1. Nb3Ni3Si2B in No. 189: r2SCAN meta-GGA magnetization M 0.00 μ_B/atom
2. LaPtSi in No. 194: DFT (PBE) magnetization M 0.00 μ_B/atom
3. LaCuZn4Si2 in No. 123: r2SCAN meta-GGA magnetization M 0.00 μ_B/atom
4. MnBr2 in No. 12: r2SCAN+rVV10 magnetization M 0.00 μ_B/atom
5. Cu2NiSnO4 in P2/m: r2SCAN+U magnetization M 0.00 μ_B/atom
6. Y2InS4 in No. 227: r2SCAN meta-GGA magnetization M 0.00 μ_B/atom
7. Sc2Ti2B5C in P-3m1: r2SCAN meta-GGA magnetization M 0.00 μ_B/atom
8. SrRu3B2 in No. 191: r2SCAN meta-GGA magnetization M 0.27 μ_B/atom
9. BaIBr in Pnma: HSE06 hybrid DFT magnetization M 0.00 μ_B/atom
10. AgS3I in No. 53: r2SCAN+rVV10 magnetization M 0.00 μ_B/atom
11. KPd3BiS2 in No. 166: r2SCAN meta-GGA magnetization M 0.00 μ_B/atom
12. VCrNi4Be2 in No. 123: r2SCAN meta-GGA magnetization M 0.20 μ_B/atom
13. K2PtSe2 in No. 71: HSE06 hybrid DFT magnetization M 0.00 μ_B/atom
14. Ba2TaMoO6 in P42/mmc: r2SCAN meta-GGA magnetization M 0.00 μ_B/atom
15. AgCuO2 in C2/m: r2SCAN+rVV10 magnetization M 0.00 μ_B/atom
16. Sr2FeAsO6 in No. 225: r2SCAN meta-GGA magnetization M 0.00 μ_B/atom